[DFT (PBEsol)] rhombohedral BaSrTi2O6 (BST 50/50) [R3m, rhombohedral], N_O defect (5-fold site), 8.33% N: computed width of the largest electronic gap close to E_F = 0.867 eV, computed HOMO-LUMO energy gap ΔE_HL = 0.000 eV; vs experiment: Ba0.5Sr0.5TiO3 (alloy, Pm-3m): optical gap 3.96 eV (film)